Simulation summary

TeSO6 (C2/m) | r²SCAN+D4 | volumetric mass density: 4.18 g/cm³ | energy above the lowest-energy combination of other phases: 46 meV atom⁻¹
TaCd6Al2 (I4/mmm, no. 139) | r²SCAN | volumetric mass density: 8.50 g/cm³ | energy above the lowest-energy combination of other phases: 149 meV atom⁻¹ | cohesive energy: 2.36 eV atom⁻¹ | density of states at the Fermi energy: 0.39 per eV per atom
Sr4CaO5 (R-3m, no. 166) | r²SCAN | volumetric mass density: 4.75 g/cm³ | cohesive energy: 5.34 eV atom⁻¹
CdPoO3 (R-3, no. 148) | r²SCAN | volumetric mass density: 8.40 g/cm³ | energy above the lowest-energy combination of other phases: 25 meV atom⁻¹ | cohesive energy: 3.50 eV atom⁻¹